DFT results

ScGe2InTe5 [P3m1, no. 156], at 2 GPa / optB88-vdW / calculated E_gap 0.0 eV
hexagonal ZnS, started as wurtzite / PBEsol / formation energy -0.8 eV per atom [experiment: ZnS (phase not stated): formation enthalpy = -205.98 kJ/mol (298.15 K)]
wurtzite ZnSe [P63mc, no. 186] / PET-OMAD-S (machine-learned potential) / Voigt–Reuss–Hill shear modulus 29.04 GPa / Hill-averaged Young's modulus 75.71 GPa / stiffness matrix element C11 106.1 GPa / stiffness matrix element C12 49.12 GPa / stiffness matrix element C13 36.73 GPa / stiffness matrix element C33 120.3 GPa [experiment: ZnSe (F-43m): shear modulus = 28.5 GPa (polycrystal), Young's modulus = 67.2 GPa (polycrystal, 298 K, chemical vapour deposited)]
PbCaZr2O6 [Cmmm] / r2SCAN / V/N 14 Å³ per atom
RuPdNi2Ge4 [Pm, no. 6], -0.75% biaxial strain in the (001) plane / PBEsol / V/N 14 Å³ per atom
2H-WSSe / PBE+D3(BJ) / softest optical mode frequency at q = 0 (negative if unstable) 28.04 cm⁻¹
Cd2InVO6 [C2/m, no. 12], +2% uniaxial strain along [001] / HSE06 / calculated Eg (direct) 2.587 eV
In2GaAl3P6 [Cm, no. 8] / MACE-MPA-0 (machine-learned potential) (remark: without LO-TO splitting) / top zone-centre optical mode 420 cm⁻¹
Eu2ZnSe3 [I4/mmm, no. 139] / rev-vdW-DF2 / V/N 26 Å³ per atom
Ca2H2ClBr [P4mm, no. 99], -1% biaxial strain in the (001) plane / optB88-vdW / calculated E_gap 4.1 eV
CoBi2GeO6 [R3, no. 146] / LDA / DOS near EF (about ±0.2 eV) 0.622 states/eV per atom / spin polarization near the Fermi level -99.76 % / max. atomic spin moment ms 2.476 μ_B
ScNbNi2 [Pm, no. 6], -2.4% uniaxial strain along [100] / PET-OMat-S (machine-learned potential) / E(ε) − E(0) 0.809 meV per atom / applied uniaxial stress (σ > 0 for tension) -0.850 GPa
PdSe [P42/m] / r2SCAN (remark: doubtful) / DOS near EF (about ±0.4 eV) 0.162 states/eV per atom
ZrTiSe4 [P2/m, no. 10], +1.2% biaxial strain in the (100) plane / PBEsol / DOS near EF (about ±0.2 eV) 0.159 states/eV per atom
PbS, free-standing 2D crystal / PBEsol / VBM depth below vacuum 4.4 eV
Ca2Sc2CAs2 [P-6m2] / SevenNet-l3i5 (machine-learned potential) / V/N 23 Å³ per atom
ScCu3In2O6 [C2/m, no. 12], +0.8% biaxial strain in the (001) plane / PBEsol / E(ε) − E(0) 0.790 meV per atom / mean in-plane normal stress in the tension-positive convention 1.423 GPa
Ba2ZrTaO6 [P4/mmm] / MACE-MPA-0 (machine-learned potential) (remark: without LO-TO splitting) / top zone-centre optical mode 520 cm⁻¹
CuSnAl2S5 [P3m1], at 2 GPa / LDA / V/N 17 Å³ per atom
Ta3NbC4 [C2/m, no. 12], +1% uniaxial strain along [001], other dimensions held / PBEsol / DOS near EF (about ±0.2 eV) 0.334 states/eV per atom
La2NiO4 [Fmmm, no. 69] / r2SCAN / net spin moment 0.0 μB per atom
BaSrNb2O6 [Fm-3m, no. 225], +0.5% biaxial strain in the (001) plane / r2SCAN / DOS near EF (about ±0.2 eV) 0.257 states/eV per atom / E(ε) − E(0) 0.799 meV per atom / mean in-plane normal stress in the tension-positive convention 1.900 GPa
Al2Pd3 [Fmmm, no. 69] / r2SCAN / DOS near EF (about ±0.4 eV) 0.319 states/eV per atom
KAlTi2O6 [Amm2, no. 38] / MACE-MPA-0 (machine-learned potential) / incompressibility 76 GPa
Zr2Br5Cl3 [P1, no. 1], -1.2% biaxial strain in the (010) plane / PBE+D3(BJ) / V/N 30 Å³ per atom
L12 Ni3Pt [Pm-3m] / PBEsol / incompressibility 236 GPa
GeSiO4 [I-4, no. 82], +1.2% biaxial strain in the (110) plane / r2SCAN / calculated Eg (direct) 5.487 eV
W2CoSi [F-43m] / PBE / incompressibility 243 GPa
hexagonal InGaO3 [P63/mmc, no. 194], +3% uniaxial strain along [0001] / MACE-MPA-0+D3(BJ) (machine-learned potential) / E(ε) − E(0) 6.149 meV per atom / applied uniaxial stress (σ > 0 for tension) 5.603 GPa
Pd2GeBi [Cm, no. 8], +1% uniaxial strain along [100] / PBE / V/N 19 Å³ per atom
NaLiBa2As2 [P-62m, no. 189] / BLYP / calculated Eg (direct) 0.787 eV
ScInN2 [P-6m2, no. 187], +3.6% uniaxial strain along [0001] / PET-OMat-S (machine-learned potential) / softest optical mode frequency at q = 0 (negative if unstable) -142.0 cm⁻¹